Calculated properties

## Ga-on-As substitution close to the HfO₂/GaAs(110) heterointerface, distance into GaAs from interface 1 of 3.1 Å, interface 1 being the upper (110) face of GaAs against HfO₂, neighbours 4 Ga
TASK results
remark: one site in one model; shallow levels aren't counted
stable charge with the Fermi level at the VBM of GaAs: 0.00 e
stable charge with the Fermi level at the CBM of GaAs: -2 e